First-principles data

According to PBE, BaSrTiSnO6 [Pmmm] has a bulk modulus B of 152 GPa. According to r2SCAN, YSc3InN5 [I4mm] has a bulk modulus B of 193 GPa. At the PBEsol level, ordered Cd0.25Mg0.75O [Amm2] shows a bulk modulus B of 107 GPa. At the SevenNet-l3i5+D3(BJ) (machine-learned potential) level, ScGa3Al2N6 [Cm] shows a bulk modulus B of 176 GPa. According to SevenNet-0 (machine-learned potential), Na4Ta3SbO12 [P-1] has a bulk modulus B of 120 GPa. At the SevenNet-0+D3(BJ) (machine-learned potential) level, Ga3AlIn2N6 [P31m] shows a bulk modulus B of 172 GPa. According to PET-OMat-S (machine-learned potential), PdS [P42/mmc] has a bulk modulus B of 95 GPa. At the Stillinger-Weber (force field) level, ordered Cd0.75Hg0.25Te0.5S0.5 [Cm] shows a bulk modulus B of 51 GPa. At the PET-OMAD-S (machine-learned potential) level, NaAgLi2S2 [P-4m2] shows a bulk modulus B of 44 GPa. At the SevenNet-0 (machine-learned potential) level, HfZrTiGeO8 [I-4] shows a bulk modulus B of 200 GPa. At the PBEsol level, LiAgCl2 [P4/mmm] shows a bulk modulus B of 48 GPa. According to PBEsol, Ag9Ga2Sn [P-3m1] has a bulk modulus B of 106 GPa. At the PBEsol level, cubic perovskite PbSnO3 shows a bulk modulus B of 163 GPa. At the PBE level, ordered LiTa0.5Nb0.5O3 [R3] shows a bulk modulus B of 111 GPa. According to LDA, cubic CdSe [F-43m] has a bulk modulus B of 56 GPa. In the lab, CdSe (P63mc) shows a bulk modulus of 55 GPa. At the revPBE level, InSn3 [I4/mmm] shows a bulk modulus B of 36 GPa.